First-principles data

Within r2SCAN with HSE06 band edges, a F dopant on an O site (F_O) in BaSi6ON8 in Imm2, no. 44 (remark: further charges may be stable) is found to have a zero phonon line (hole capture at charge -1) of 3.17 eV, a relaxation energy (hole capture at charge -1) of 2.31 eV, a mean phonon energy (hole capture at charge -1) of 31 meV, a lower bound on the Huang Rhys factor (hole capture at charge -1) of 75.1 and a classical barrier to nonradiative capture (hole capture at charge -1) of 0.08 eV.
The (110) surface of NaIO2F2 in Cmcm (ending in F over I, 2 O and F, from the bulk band edges) was studied in r2SCAN, where its electron affinity equals 3.11 eV.
Within r2SCAN+rVV10 with HSE06 band edges, an In vacancy (V_In) in barium indium phosphide (Ba2In5P5) in Pnma, no. 62 (Wyckoff position 4c at (0.33, 0.25, 0.97), growth conditions giving the defect its lowest formation energy) is found to have a formation energy with Fermi level at valence band top (charge -3) of 2.75 eV.
The (110) facet of iron aluminum fluoride (FeAlF5) in Immm, no. 71 (terminated by half a layer of F over F and FeAlF2, from the bulk band edges) was studied in r2SCAN+U, where its electron affinity equals 2.77 eV.
The (001) surface of ScZrN2 in P4/mmm (ending in ScN over ZrN) was studied in r2SCAN, where its work function equals 2.19 eV.
Within HSE06, the (101) facet of rubidium tungsten sulfide (Rb2WS4) in Pnma, no. 62 (terminated by 2 S over Rb, from the bulk band edges) is found to have an electron affinity of 3.22 eV.
Within r2SCAN with HSE06 band edges, a C dopant on a N site (C_N) in strontium vanadium nitride (Sr2VN3) in C2/c, no. 15 (Wyckoff site 4e at 0, 0.55, 0.25, growth conditions giving the lowest defect formation energy) (remark: further charges may be stable) is found to have a formation energy with Fermi level at valence band top (charge 0) of 1.65 eV and a formation energy with Fermi level at valence band top (charge -1) of 2.48 eV.
Within HSE06, Be on B's site next to a vacancy of B in cubic BAs in F-43m (remark: another spin is within 0.1 eV) is found to have a net spin moment (charge 0) of 0 μB.
F on O's site in GeSiO4 in P3121 (site 6c at 0.13 0.72 0.79) was studied in r2SCAN with HSE06 band edges, where its emission width at 300 K (hole capture at charge 0) equals 0.93 eV.
In2Sn2Se5 in C2/m was studied in HSE06, where its theoretical layer band gap equals 0.96 eV.
Within HSE06, the CoGeS (100) surface in P21/c, no. 14 (terminated by S over Co, from the bulk band edges) is found to have an electron affinity of 4.94 eV.
Interstitial H (H_i) in orthorhombic LaGaO3 was studied in DD-RSH-CAM, where its transition level above valence band (+1/-1) equals 5.01 eV and its transition level below conduction band (+1/-1) equals 1.47 eV.
The (11-21) facet of tantalum chromium silicide (TaCrSi) in P-62m, no. 189 (terminated by 2 Si over 2 Ta) was studied in r2SCAN, where its work function equals 4.64 eV.
the CaHfSiO5 (110) surface in C2/c, no. 15 (terminated by O over CaSiO, O and O, from the bulk band edges) was studied in HSE06, where its ionization energy equals 7.93 eV.
Within r2SCAN with HSE06 band edges, a Zr dopant on a La site (Zr_La) in barium lanthanum platinum oxide (BaLa2PtO5) in P4/mbm, no. 127 (growth conditions giving the lowest defect formation energy) (remark: further charges may be stable) is found to have a formation energy with Fermi level in mid gap of 2.70 eV.
Pb on Bi's site in BiNbO4 in P-1 (site 2i at 0.27 0.12 0.63) was studied in r2SCAN with HSE06 band edges, where its zero phonon line (electron capture at charge 0) equals 3.05 eV, its relaxation energy (electron capture at charge 0) equals 0.75 eV, its mean phonon energy (electron capture at charge 0) equals 57 meV, its lower bound on the Huang Rhys factor (electron capture at charge 0) equals 13.1, its classical barrier to nonradiative capture (electron capture at charge 0) equals 1.76 eV and its emission peak if radiative (electron capture at charge 0) equals 2.30 eV.
The (01-12) surface of Ba2Ta15O32 in R-3 (ending in 2 O over O) was studied in r2SCAN, where its surface energy equals 1.56 J/m2.
the cubic MgO2 (100) surface (terminated by O over Mg, from the bulk band edges) was studied in HSE06, where its ionization energy equals 7.07 eV.
The (10-2) facet of lanthanum bismuth oxide (La3BiO3) in C2/m, no. 12 (terminated by 2 O over O) was studied in r2SCAN, where its surface energy equals 0.72 J/m2.
A F vacancy (V_F) in Ca5(BO3)3F in Cm, no. 8 was studied in HSE06, where its transition level above valence band (+1/0) equals 3.55 eV, its transition level below conduction band (+1/0) equals 2.49 eV, its transition level above valence band (0/-1) equals 5.11 eV and its transition level below conduction band (0/-1) equals 0.93 eV.
Within r2SCAN with HSE06 band edges, a Ti dopant on a Ta site (Ti_Ta) in CsTaB2O6 in Pmn21, no. 31 (growth conditions giving the lowest defect formation energy) (remark: further charges may be stable) is found to have a formation energy with Fermi level at valence band top (charge +1) of 0.58 eV, a formation energy with Fermi level at valence band top (charge 0) of 1.75 eV, a formation energy with Fermi level at valence band top (charge -1) of 3.12 eV and a formation energy with Fermi level at valence band top (charge -2) of 8.10 eV.
Within r2SCAN, the (100) surface of Sr2Ru3O8 in C2/m (ending in Sr over 4 O) (remark: The ionisation energy lies outside the usual range, so it may be wrong) is found to have a tensile surface stress averaged over directions of -0.7 N/m.
the intermetallic Sr11In3Ga4 (110) surface in Fm-3m, no. 225 (terminated by 2 In over 2 Sr and 4 Sr) was studied in r2SCAN, where its work function equals 2.76 eV.
Within r2SCAN with HSE06 band edges, a Se dopant on a Br site (Se_Br) in TbBi2O4Br in P4/mmm, no. 123 (remark: further charges may be stable; 4f levels left out) is found to have a transition level above valence band (0/-1) of 1.08 eV and a transition level below conduction band (0/-1) of 1.19 eV.